Calculated properties

amorphous La2Si2O7, one Ar atom, at one cell's bottleneck, in a ring of 3 La, 2 Si and 5 O atoms, centred 1.73 Å from the nearest atom of the undisturbed glass, closest contact Ar to La 2.68 Å, at the transition state; r2SCAN+rVV10 (remark: a learned potential made the glass; bonds of the glass change; one of the path's saddles is unconfirmed, so the barrier may be too low); highest harmonic frequency from the guest-only partial Hessian: 320 cm^-1; rigid-host harmonic frequency ω of guest mode 2 (in descending order of frequency): 170 cm^-1
amorphous GeSe2, one CH4 molecule, at one cell's lowest site, centred 3.43 Å from the nearest atom of the undisturbed glass, closest contact H to Se 2.87 Å, at rest; r2SCAN+rVV10 (remark: a learned potential made the glass); 13th highest harmonic normal-mode frequency of the gas species with the glass network fixed: 110 cm^-1; 14th highest harmonic normal-mode frequency of the gas species with the glass network fixed: 90 cm^-1